Calculated properties

Ge5C3 (R3m); r2SCAN (remark: without LO-TO splitting); highest optical phonon frequency at Γ: 736 cm^-1
trigonal Ag2Pd (P-3m1, #164), cell parameters taken from PdZn2; PBEsol (remark: without LO-TO splitting); highest optical phonon frequency at Γ: 267 cm^-1
hexagonal CuNiSrSi (P63mc, #186); PET-OMat-S (machine-learned potential) (remark: without LO-TO splitting); highest optical phonon frequency at Γ: 339 cm^-1
rhombohedral CuIrBa2 (R3m, #160), (0001)-plane biaxial strain: +0.75%; PET-OMAD-S (machine-learned potential) (remark: without LO-TO splitting); highest optical phonon frequency at Γ: 184 cm^-1